| Compound | Theory | Work of separation [J/m²] | Shortest distance across [Å] | Contact potential [eV] |
|---|---|---|---|---|
| TaRu(101)/TiSi2(021) (Cmcm) interface | r²SCAN+rVV10 | 3.77 | 2.37 | -0.296 |